The (112̄0) surface plane of BaV₂CoO₈ [P3̄] (7.7 Å slab) was studied in r²SCAN+rVV10, where its ionization energy equals 6.79 eV.

Br substituting for S (site 8 of 8) in HfZr2TiS8 [P1] (1 in 16) was studied in optB88-vdW (remark: doubtful: it includes the strain energy of another functional's geometry), where its substitution energy equals 0.14 eV.

A neutral cadmium-site vacancy (V(Cd)) (next to 6 Te) in Pb₆Cd₂SeTe₇ [Pm] (32-atom supercell, referenced to the pure elements) was studied in SevenNet-0 (machine-learned potential), where its formation energy equals 0.71 eV.

AuCu₄Mg₃Zn [Fmm2] was studied in r2SCAN, where its formation energy equals -0.12 eV per atom.

Within r2SCAN, the (100) surface plane of Nb₂Ni [I4/mcm] (9.2 Å slab) is found to have a surface energy of 2.66 J/m².

Within OFR2, Ru₅Ir₂Ni₃ [P3m1] (remark: doubtful: it includes the strain energy of another functional's geometry) is found to have a formation energy of 0.05 eV per atom.

A selenium substitutional on phosphorus (Se(P)) (site 1 of 6) in In₄Al₃P₆Sb [P1] (1 out of 12) was studied in PBEsol (remark: doubtful), where its substitution energy equals 0.41 eV.

The (100) surface plane of Ag₃PSe₄ [Pmn2₁] (15.7 Å slab) was studied in PBEsol, where its ionization energy equals 5.23 eV.